Calculated properties

We ran ωB97X-D3(BJ) on the transition state of the gas-phase protolysis TaH2Cp2(OH) + H2O → TaHCp2(OH)2 + H2 (singlet PES) and found that its forming-bond distance r(H–H) is 0.98 Å and its Mayer BO (H-H, forming) is 0.42.